Calculated properties

Calculations on Al2STeSe (Cc, no. 9) with DFT-HSE06 (remark: doubtful: it includes the strain energy of another functional's geometry) yield a formation energy referenced to the Imm2 phases of Al2SSe2 and Al2STe2 of 9.659 meV/atom.